First-principles data

[LDA] hexagonal TaMoS2Se2 (P-6m2), +2.4% biaxial strain in the (0001) plane: N(E) within ~0.2 eV of EF = 0.436 states/eV per atom, ΔE vs. the undeformed cell = 15.87 meV/atom, avg. in-plane stress (+ = tension) = 5.563 GPa
[PBE+D3(BJ)] tetradymite-type Sb2SeTe2: a-axis length = 4.188 angstrom, c-axis length = 29.31 angstrom, volumetric mass density = 6.465 g/cm^3, mean nearest-neighbour (NN) spacing = 2.987 angstrom, shortest center-to-vertex distance in the Sb coordination polyhedron = 2.985 angstrom, longest Sb–neighbour distance in the first coordination sphere = 2.994 angstrom; vs experimental value: a = 4.188, c = 29.937 Å (tetradymite type)